DFT results

Formula & System & Theory & Remark & Result \\
\hline
SiHI/IrSi(011), Si-terminated, axes b < a < c & - & optB88-vdW//rev-vdW-DF2 & the same calculation in rev-vdW-DF2 missed its lab check & formation energy w.r.t. SiH$_4$(g) + HI(g) + H$_2$(g) -2.38 eV \\
one Cl atom replacing one O atom in amorphous In-Zn oxide (In:Zn atomic ratio 1:3) & site average, E$_F$ at the conduction-band edge, referenced to ½Cl$_2$ and ½O$_2$ & DD-PBE0 & a learned potential made the glass; not checked against measurements; the sites that gave a value needn't be typical; some sites trap no further electrons; some of its traps are shallow in r2SCAN, and may ionise in a larger cell & ΔE$_f$ (charge -1) 3.85 eV \\
interstitial H in the Si$_2$N$_2$O/Si(001) interface region & 4.3 Å into the amorphous Si2N2O from interface 2, bonded to 1 N at charge +1, bonded to 2 Si at charge -1, Fermi level at the VBM of Si, against H2 molecules & r2SCAN & one site in one model; its depth differs with its charge; not checked against measurements & ΔE$_f$, charge state -1 1.80 eV \\
interstitial H near the interface of nitrided SiO2 on 4H-SiC(11-20) & 1.5 Å into the amorphous SiO2 from interface 2, bonded to 1 N at charge +1, bonded to 1 Si at charge -1, Fermi level at the VBM of 4H-SiC, against H2 molecules & r2SCAN & one site in one model; the defect moves or rebonds away from this site; not checked against measurements & ΔE$_f$, charge state 0 1.98 eV \\